Simulation summary

[HISS] AlN, C_{i} center, total magnetic moment 1 μB for q = -1 and 0 μB for q = -2, metastable configuration at q = -2 (remark: this method missed its lab check): transition level above valence band (-1/-2) = 5.22 eV, transition level below conduction band (-1/-2) = 1.39 eV
[r2SCAN+rVV10 + SOC] free-standing GaTe monolayer with an Au adatom (remark: the same atoms are lower as another defect; such values missed their lab check): transition level above valence band (+1/0) = 0.45 eV, transition level below conduction band (+1/0) = 1.26 eV, transition level relative to the vacuum level (+1/0) = -4.96 eV, transition level above valence band (0/-1) = 1.67 eV, transition level below conduction band (0/-1) = 0.04 eV, transition level relative to the vacuum level (0/-1) = -3.74 eV
[dielectric-dependent range-separated hybrid r2SCAN] Au adatom on free-standing monolayer 2H-WTe2 (remark: such values missed their lab check): transition level above valence band (+1/0) = 0.32 eV, transition level below conduction band (+1/0) = 1.58 eV, transition level relative to the vacuum level (+1/0) = -4.88 eV, transition level above valence band (0/-1) = 1.38 eV, transition level below conduction band (0/-1) = 0.52 eV, transition level relative to the vacuum level (0/-1) = -3.82 eV
[DD-RSH-CAM] ZnTe, C_{i} center (remark: a lower state may be missing; spin-orbit coupling matters here, and is left out; a charge may not be stable; this method missed its lab check): transition level above valence band (+2/+1) = 0.03 eV, transition level below conduction band (+2/+1) = 2.77 eV
[DD-RSH-CAM] Al3YN4 (Cm), Mo_{Y} center, alloy with an ordered atomic arrangement (remark: less sure for a partly filled d or f shell): transition level above valence band (0/-1) = 4.15 eV, transition level below conduction band (0/-1) = 0.12 eV
[HSE06] α-BeO, Ge_{Be} center (remark: not converged with the cell's size; the host's gap may be too narrow): transition level above valence band (-2/-4) = 8.30 eV, transition level below conduction band (-2/-4) = 1.26 eV
[r2SCAN with HSE06 band edges] α-Al2O3 (R-3c), Se on O's site (remark: an unsure finite-size correction; the host's gap may be too narrow): transition level above valence band (+5/+4) = 1.25 eV, transition level below conduction band (+5/+4) = 6.86 eV
[r2SCAN] Si, H_{i} center, total magnetic moment 1 μB for q = 0 and 0 μB for q = -1, metastable configuration at q = 0 (remark: one charge is never the lowest (negative U); this method missed its lab check): transition level above valence band (0/-1) = 0.29 eV, transition level below conduction band (0/-1) = 0.48 eV; vs measured: Si (Fd-3m): defect level above the valence band 0.48 eV (for H, acceptor level (0/-), interstitial atomic hydrogen), defect level below the conduction band 0.65 eV (for H, acceptor level, H at bond-centre (0) to tetrahedral interstitial (-), proton-implanted)
[G0W0@r2SCAN + r2SCAN relaxation energies] MgO, Ge_{Mg} center (remark: the host's gap may be too narrow; not converged with the cell's size; not checked against measurements): transition level above valence band (+2/0) = 4.82 eV
[r2SCAN] 4H-SiC (P6_3mc), O_{i} center, total magnetic moment 1 μB for q = +1 and 0 μB for q = 0, metastable configuration at q = 0 (remark: this method missed its lab check): transition level above valence band (+1/0) = 0.26 eV, transition level below conduction band (+1/0) = 2.35 eV
[DD-RSH-CAM] monoclinic HfO2, Cr_{i} center (remark: a lower state may be missing; less sure for a partly filled d or f shell; this method missed its lab check): transition level above valence band (+4/+3) = 0.60 eV, transition level below conduction band (+4/+3) = 6.18 eV, transition level above valence band (+3/+2) = 2.62 eV, transition level below conduction band (+3/+2) = 4.17 eV, transition level above valence band (+2/+1) = 5.00 eV, transition level below conduction band (+2/+1) = 1.78 eV
[r2SCAN+rVV10] adatom of H on the Se face on free-standing monolayer WSSe (Janus 2H) (remark: the same atoms are lower as another defect; such values missed their lab check): transition level above valence band (+1/0) = 0.68 eV, transition level below conduction band (+1/0) = 1.17 eV, transition level relative to the vacuum level (+1/0) = -4.98 eV, transition level above valence band (0/-1) = 1.58 eV, transition level below conduction band (0/-1) = 0.27 eV, transition level relative to the vacuum level (0/-1) = -4.09 eV
[r2SCAN] β-Si3N4 (P6_3/m), C_{i} center, total magnetic moment 1 μB for q = -3 and 0 μB for q = -4, metastable configuration at q = -3 (remark: one charge is never the lowest (negative U); the same atoms are lower as another defect; an unsure charge correction; this method missed its lab check): transition level above valence band (-3/-4) = 3.48 eV, transition level below conduction band (-3/-4) = 1.51 eV
[r2SCAN with HSE06 band edges + a polaron self-interaction correction] alpha-Ga2O3 (R-3c), La on Ga's site (remark: less sure for a partly filled d or f shell; the host's gap may be too narrow): transition level above valence band (+1/0) = 1.08 eV, transition level below conduction band (+1/0) = 3.56 eV
[r2SCAN+rVV10] P_Se in free-standing puckered monolayer SnSe (remark: a shallow level, mostly set by the cell's size; depends on the cell's size; such values missed their lab check): transition level above valence band (0/-1) = 0.29 eV, transition level below conduction band (0/-1) = 1.10 eV, transition level relative to the vacuum level (0/-1) = -4.37 eV
[HSE06] cubic diamond (C), H_{C} center (remark: the host's gap may be too narrow; this method missed its lab check): transition level above valence band (+1/0) = 0.55 eV, transition level below conduction band (+1/0) = 4.75 eV, transition level above valence band (0/-1) = 2.37 eV, transition level below conduction band (0/-1) = 2.93 eV, transition level above valence band (-1/-2) = 4.46 eV, transition level below conduction band (-1/-2) = 0.84 eV
[DD-RSH-CAM] macedonite (TiPbO3), Cl_{i} center (remark: a lower state may be missing; the guest may have taken a host atom's site; a charge may not be stable; this method missed its lab check): transition level above valence band (+3/+1) = 0.02 eV, transition level below conduction band (+3/+1) = 3.86 eV
[HSE06] ZrHfO4 (P2_1), F_{i} center, alloy with an ordered atomic arrangement (remark: a lower state may be missing; the guest may have taken a host atom's site; the host's gap may be too narrow; this method missed its lab check): transition level above valence band (+1/-1) = 1.89 eV, transition level below conduction band (+1/-1) = 3.85 eV
[DD-RSH-CAM] ferroelectric TaLiO3, Sn_{Li} center: transition level above valence band (+3/+1) = 4.93 eV, transition level below conduction band (+3/+1) = 1.69 eV
[HSE06] cubic Sc2O3 (Ia-3), vacancy of O, in its lowest form at each charge (remark: not checked against measurements): transition level above valence band (+1/0) = 4.22 eV, pressure coefficient of the transition level's height above the valence band (+1/0) = -3 meV/GPa, pressure coefficient of the transition level's depth below the conduction band (+1/0) = 11 meV/GPa
[dielectric-dependent range-separated hybrid r2SCAN] fluorine atom replacing tellurium in a free-standing 2H-MoTe2 monolayer (remark: the defect holds the carrier little better than the perfect sheet does; such values missed their lab check): transition level above valence band (0/-1) = 1.70 eV, transition level below conduction band (0/-1) = 0.21 eV, transition level relative to the vacuum level (0/-1) = -3.70 eV
[DD-RSH-CAM] B-Ta2O5 (C2/c), Si_{O} center, site 4e (2 × Ta, mean bond length 1.91 Å) (remark: an unsure finite-size correction): transition level above valence band (+6/+2) = 4.58 eV, transition level below conduction band (+6/+2) = 1.08 eV
[rev-vdW-DF2] Au adatom on a freestanding 1T-phase ZrS2 monolayer (remark: a shallow level, mostly set by the cell's size; depends on the cell's size; such values missed their lab check): transition level above valence band (+1/0) = 0.93 eV, transition level below conduction band (+1/0) = 0.21 eV, transition level relative to the vacuum level (+1/0) = -5.66 eV
[HSE06] monoclinic ZrO2 (P2_1/c), Si_{Zr} center, total magnetic moment 0 μB for q = 0 and 1 μB for q = -1, metastable configuration at q = 0: transition level above valence band (0/-1) = 4.48 eV, transition level below conduction band (0/-1) = 0.81 eV
[HSE06] 1T-HfS2 (P-3m1), C_{S} center: transition level above valence band (0/-2) = 0.81 eV, transition level below conduction band (0/-2) = 1.03 eV
[DD-r2SCAN] Ge, Se_{Ge} center, spin magnetic moments of 1 and 0 μB in charge states +1 and 0, respectively: transition level above valence band (+1/0) = 0.49 eV, transition level below conduction band (+1/0) = 0.21 eV; vs measured: Ge (Fd-3m): defect level below the conduction band 0.28 eV (for Se, 300 K, donor)
[DD-r2SCAN] wurtzite ZnO (P63mc), interstitial N, net spin 1 μB at charge +2 and 2 μB at charge +1, in a metastable form at charge +2 (remark: one charge is never the lowest (negative U)): transition level above valence band (+2/+1) = 0.29 eV, transition level below conduction band (+2/+1) = 3.06 eV
[r2SCAN with HSE06 band edges] GaAl7N8 (Cm), interstitial Cr, an ordered alloy (remark: a lower state may be missing; less sure for a partly filled d or f shell; an unsure finite-size correction; the host's gap may be too narrow): transition level above valence band (+3/+2) = 1.93 eV, transition level below conduction band (+3/+2) = 3.30 eV, transition level above valence band (+2/+1) = 2.85 eV, transition level below conduction band (+2/+1) = 2.38 eV
[rev-vdW-DF2] an adatom of Ga on free-standing monolayer GaSe (remark: a carrier spreads over the cell; such values missed their lab check): transition level above valence band (+1/0) = 1.52 eV, transition level below conduction band (+1/0) = 0.34 eV, transition level relative to the vacuum level (+1/0) = -4.50 eV, transition level above valence band (0/-1) = 1.95 eV, transition level below conduction band (0/-1) = -0.08 eV, transition level relative to the vacuum level (0/-1) = -4.07 eV
[r2SCAN+rVV10 on r2SCAN geometries] iridium interstitial in amorphous HfO2, most stable site in each amorphous cell, cell-averaged (remark: not checked against measurements; a learned potential made the glass): transition level above valence band (+3/+1) = 1.62 eV, transition level above valence band (+1/-1) = 2.81 eV
[DD-RSH-CAM] ferroelectric NbLiO3 (R3c), Ge_{Nb} center (remark: this method missed its lab check): transition level above valence band (+3/+2) = 2.31 eV, transition level below conduction band (+3/+2) = 3.98 eV, transition level above valence band (+2/-1) = 2.31 eV, transition level below conduction band (+2/-1) = 3.98 eV
[DD-RSH-CAM] CuAu-I AlGaAs2, Si_{Ga} center, alloy with an ordered atomic arrangement (remark: a less sure level; may be too deep; this method missed its lab check): transition level above valence band (+1/0) = 1.77 eV, transition level below conduction band (+1/0) = 0.26 eV